Simulation summary

[PBEsol on rescaled r2SCAN geometries] nickel monosilicide (NiSi) [Pnma], defect pair formed by two off-centre O-on-Ni substitutionals, MnP structure, supercell of 96 lattice sites, interatomic distance 2.31 Å, site-to-site distance 2.65 Å, 1 shared host neighbour(s), every O bonded to 3 Si (remark: not checked against measurements; may include binding to the vacancy beside O): E_bind (> 0 attractive, < 0 repulsive) = 1.412 eV
[DFT-r2SCAN] Cu [Fm-3m], Mn-Mn pair (Mn on Cu's site), 108-site supercell, 2.58 Å apart, on lattice sites 2.53 Å apart, sharing 4 host neighbours, antiparallel moments (remark: this method missed its lab check on indium's pairs in Cu and Ag): E_bind (> 0 attractive, < 0 repulsive) = -0.014 eV
[RPBE on rescaled r2SCAN geometries] Mo [Im-3m], F-S pair (F off-centre on a vacant Mo site and S on Mo's site), 108-site supercell, 2.60 Å apart, on lattice sites 3.15 Å apart, sharing no host neighbours, F beside 4 Mo (remark: the same calculation in r2SCAN missed its lab check on indium's pairs in Cu and Ag; may include binding to the vacancy beside F): E_bind (> 0 attractive, < 0 repulsive) = 0.893 eV
[RPBE on rescaled r2SCAN geometries] Ru [P63/mmc], Cu-N pair (Cu on Ru's site and interstitial N), 96-site supercell (remark: not checked against measurements): binding energy Eb in the most energetically favorable arrangement identified (positive values indicate attraction) = 0.266 eV
[RPBE on rescaled r2SCAN geometries] cobalt (Co) [Fm3̄m], defect pair of manganese and off-center fluorine, each replacing one cobalt atom,, 4.25 Å pair in a 108-site cell, parent sites 3.51 Å apart, no host atom common to both first shells, F–Co coordination number 4 (remark: the same calculation in r2SCAN missed its lab check on indium's pairs in Cu and Ag; may include binding to the vacancy beside F): E_bind (> 0 attractive, < 0 repulsive) = -0.026 eV